First-principles data

HfHSeI (#160) | HSE06 | calculated energy band gap: 2.49 eV
RuP3O9 (#14) | HSE06 | calculated energy band gap: 2.40 eV